DFT results

RuIr (space group P-6m2) by r²SCAN → density 17.58 g/cm³, energy above competing phases 21 meV/atom, cohesive energy 6.74 eV/atom, states at Fermi level 0.88 per eV per atom
ScRh₂Al (space group Fm-3m) by r²SCAN → density 7.80 g/cm³, cohesive energy 5.79 eV/atom, states at Fermi level 0.117 per eV per atom
CuAg₂₄Sn₇ (space group Imm2) by r²SCAN → density 9.79 g/cm³, energy above competing phases 33 meV/atom, cohesive energy 2.95 eV/atom, states at Fermi level 0.27 per eV per atom
AuS₂Br (space group C222₁) by vdW-DF3-opt2 → density 5.45 g/cm³, energy above competing phases 14 meV/atom